Task: estimate the r2SCAN meta-GGA result for V_Ga near the HfO$_2$/GaN(0001) interface (depth 6.1 Å in GaN, interface 1, Ga-polar (0001) surface of GaN facing HfO$_2$, 4 N first neighbours, Fermi level at GaN VBM, relative to α-Ga) (remark: one site in one model; the defect moves or rebonds away from this site; not checked against measurements).
Answer: E$_{form}$(q = +3) 6.68 eV and E$_{form}$(q = +2) 7.10 eV